With rev-vdW-DF2, we obtain for CH3OH on the (211) surface of rhodium precovered with 5.6 chlorine atoms per nm² (lateral cell area: 1.07 nm²) an adsorbate net charge from Bader charge analysis of 0.08 e, a ΔΦ_ads of -0.40 eV and a highest harmonic wavenumber of the adsorbate of 3502 cm-1. With rev-vdW-DF2, we obtain for HCO adsorbed on a Ru(10-15) slab already carrying 1.2 chd per nm² (1.69 nm² cell, chd: 1,3-cyclohexadiene) an adsorbate net charge from Bader charge analysis of -0.85 e, a ΔΦ_ads of -0.07 eV and a highest harmonic wavenumber of the adsorbate of 1940 cm-1. Calculations on OOH adsorbed on Mo(110) precovered with 2.3 (EtCp) per nm² (1.75 nm² cell) with rev-vdW-DF2 (remark: includes a transfer of charge that depends on the cell, and is probably overstated; an adsorbed state may be short-lived; only a state on top of the layer, and a chemisorbed one may have been missed) yield an adsorbate net charge from Bader charge analysis of -0.48 e, a ΔΦ_ads of 0.42 eV and a highest harmonic wavenumber of the adsorbate of 3578 cm-1. Calculations on Ir(CH2CHCHCH2)Cp adsorbed on Ir(211) precovered with 7.7 O per nm² (lateral cell area: 1.82 nm²) with rev-vdW-DF2 yield an adsorbate net charge from Bader charge analysis of 0.59 e, a ΔΦ_ads of -1.66 eV and a highest harmonic wavenumber of the adsorbate of 3168 cm-1. Calculations on WO2Cl2 adsorbed on Si-terminated tetragonal WSi2(112) precovered with 12.9 O per nm² (1.24 nm² cell) with rev-vdW-DF2 (remark: the surface itself rearranges; an adsorbed state may be short-lived; it may split as it lands; may include a further rebuilding of the surface) yield an adsorbate net charge from Bader charge analysis of -0.23 e, a ΔΦ_ads of -0.60 eV and a highest harmonic wavenumber of the adsorbate of 1008 cm-1. With rev-vdW-DF2, we obtain for SiH3SiH2SiH2 adsorbed on Co/Si-terminated CoSi(100) precovered with 1.3 iPr-amd per nm² (1.56 nm² cell, iPr-amd: N,N'-diisopropylacetamidinate) an adsorbate net charge from Bader charge analysis of -0.20 e, a ΔΦ_ads of 0.21 eV and a highest harmonic wavenumber of the adsorbate of 2067 cm-1. With rev-vdW-DF2, we obtain for Al(CH3)2 on Al-terminated RuAl(100) with a preadsorbed CO density of 11.2 × 10¹⁴ cm⁻² (lateral cell area: 1.07 nm²) (remark: the layer rearranges into a higher form than its reference, and a lower one may exist; an adsorbed state may be short-lived) an adsorbate net charge from Bader charge analysis of 0.90 e, a ΔΦ_ads of -0.02 eV and a highest harmonic wavenumber of the adsorbate of 3117 cm-1.